Simulation summary

Q: What does DFT (PBEsol) give for the fcc Cu(111) / 1 atomic plane of rock-salt TiN(001) / fcc Cu(111) junction (bottom layer first, near-coincidence cell with 5, 3 and 5 surface unit cells, strain no more than 2.3%, twist angles between neighbouring crystals' close-packed directions θ1 = 14°, θ2 = 14°, parallel lead orientations (no twin)) (remark: the same calculation in r2SCAN missed its lab check; an idealized interface)?
A: The work of adhesion of the interface between the lower Cu and the TiN layer is 1.84 J m-2.

Task: estimate the r2SCAN meta-GGA result for the Si-terminated fluorite CoSi2(111) / 3 atomic planes of Ta-terminated rock-salt TaN(111) / Si-terminated fluorite CoSi2(111) junction (bottom layer first, near-coincidence cell with 9, 13 and 9 surface unit cells, strain no more than 0.4%, twist angles between neighbouring crystals' close-packed directions θ1 = 14°, θ2 = 14°, parallel lead orientations (no twin)) (remark: this method missed its lab check; an idealized interface).
Answer: Wad at the lower CoSi2/TaN interface 3.98 J m-2